Calculated properties

At the rev-vdW-DF2 level, SiCl3OC(CH3)(CHC(CH3)(O)) adsorbed on Ni/Si-terminated NiSi(010) (axes b < a < c) (remark: a lower, chelated state may have been missed) shows a length of the longest Si-Cl bond within the adsorbed species of 2.04 angstrom.